DFT results

According to DFT (PBEsol), I substituting for Te in a sheet of BiSbSe2Te (25% I) has a work function φ of 4.6 eV.

According to DFT (PBEsol), neutral Te on the Li site (Te_Li) in GaBaLi3Te4 (P-43m, no. 215) (36-atom cell) has a mean outward displacement of first-shell atoms from the defect site of 0.235 angstrom and a largest displacement of a host atom of 0.454 angstrom.

According to DFT (PBE), neutral Si on the Ni site (Si_Ni) in NiCoHfSi2 (I-4m2, no. 119) (25-atom cell) has a density of states within about 0.4 eV of the Fermi energy of 0.564 states/eV per atom, a spin polarization near the Fermi level of -5.41 %, a total spin magnetic moment of the cell of 2.172 μB and a maximum spin magnetic moment on a single atom of 0.564 μB.

According to WC, the SnPb(001) surface (Pmma, no. 51) (13.4 Å film) has a density of states within about 0.2 eV of the Fermi energy of 0.708 states/eV per atom.

At the PBE+D3(BJ) level, an ultrathin sheet of HfSSe (Cm, no. 8) (1 layer) shows an ionization potential (IP) of 5.7 eV.

At the DFT (PBE) level, a neutral Al monovacancy (V_Al) (site 1 of 3) in Al6P5N (P31m, no. 157) (36-atom cell, from the pure elements) shows an E_form of 4.6 eV.

At the DFT (PBEsol) level, TiAl2Ba3O8 (Cm, no. 8) shows a length of lattice vector a of 14.21 angstrom, a cell length b of 3.808 angstrom and a unit-cell parameter c of 7.825 angstrom.

At the r2SCAN meta-GGA level, the (100) surface of YMnAs2 (P4/nmm) (5.8 Å film) shows a net magnetization of 0.8 μB/atom.

At the r2SCAN meta-GGA level, a neutral Ru monovacancy (V_Ru) in orthorhombic RuB2 (24-atom cell) shows a density of states within about 0.4 eV of the Fermi energy of 0.240 states/eV per atom.

At the DFT (PBEsol) level, Pt2Si3 (P63/mmc, no. 194) shows a density of states within about 0.2 eV of the Fermi energy of 0.290 states/eV per atom.

According to DFT (PBE), AgInNa2H4O4 (I-42m, no. 121) (remark: doubtful: the cell and its end members may not have kept one structure) has an energy relative to the composition-weighted average of NaInH2O2 and NaAgH2O2 in their C2 forms of 13.08 meV atom⁻¹.

According to PET-OMat-S+D3(BJ) (machine-learned potential), a neutral Se monovacancy (V_Se) (site 2 of 2) in Zn3SSe2 (P3m1, no. 156) (24-atom cell, from the pure elements) has an E_form of 3.5 eV.

According to DFT (PBE), the Al2O3(11-20) surface (R-3, no. 148) (4.8 Å film) has a mean nearest-neighbor separation of 1.752 angstrom, a geometric slab thickness excluding atomic radii of 4.129 angstrom and a separation of the closest pair of atoms of 1.705 angstrom.

At the DFT (PBE) level, CdSn2SeTe2 (P21/m, no. 11) shows a V/N of 30 Å³ per atom.

At the r2SCAN meta-GGA level, the Au2LiKS2(010) surface (Amm2, no. 38) (14.7 Å film) (remark: doubtful: the cells may differ in a second way, such as a distortion that only some of them made, so their differences needn't come from the stated change) shows a calculated direct gap E_g,dir of 1.944 eV.

According to r²SCAN+D4, Cu2SrO3 (Pmmn, no. 59) has a calculated E_gap of 0.0 eV.

At the DFT (PBE) level, the hexagonal YSi2(11-20) surface (10.2 Å film) shows a density of states within about 0.2 eV of the Fermi energy of 0.377 states/eV per atom.

According to PW91, a sheet of 1T-TiSSe (P3m1) (1 layer) has a density of states within about 0.2 eV of the Fermi energy of 0.241 states/eV per atom.

According to DFT (PBEsol), the (110) face of cubic diamond (C) (15.1 Å film, hydrogen-capped) has an ionization potential (IP) of 3.0 eV.

At the RPBE level, the orthorhombic NiGe(001) surface (8.6 Å film) (remark: doubtful: it includes the strain energy of another functional's geometry) shows a surface energy per unit area of 1.3 J/m².

At the DFT (PBEsol) level, W3Zr2HfN6 (P3, no. 143) shows a density of 12.09 g/cc, a mean nearest-neighbor separation of 2.110 angstrom, a length of lattice vector a of 5.203 angstrom, a unit-cell parameter c of 5.841 angstrom, a mean Zr–neighbor distance (3 nearest neighbors) of 2.164 angstrom and a mean Hf–neighbor distance (3 nearest neighbors) of 2.087 angstrom.

According to DFT (PBE), Sb substituting for Co in delafossite PdCoO2 (R-3m) (1 in 7) has a length of lattice vector a of 2.912 angstrom, a unit-cell parameter c of 18.14 angstrom, a mean distance between the dopant and its 6 nearest neighbours of 2.037 angstrom and a volumetric strain based on volume per atom of 5.341 %.

According to DFT (PBEsol), a neutral In monovacancy (V_In) in InNb3 (Pm-3n, no. 223) (32-atom cell) has a density of states within about 0.4 eV of the Fermi energy of 1.328 states/eV per atom.

According to TPSS, YB2C2 (P4/mbm, no. 127) has a density of states within about 0.4 eV of the Fermi energy of 0.173 states/eV per atom.